Task: estimate the HSE06 at r2SCAN's lattice result for Al on In's site in bixbyite In2O3 (space group Ia-3) (charge +1, C2 symmetry).
Answer: mean distance from Al to 6 O neighbours (for the defect's Al) 1.976 Å